DFT results

Compound  Symmetry  Functional  Remark  net magnetic moment μ [μ_B/atom]
Ga2Si2O7  P21/c  r2SCAN  -  0.00
PbRe₂O₆  R3̄m, No. 166  r2SCAN  the magnetic order is undecided  0.00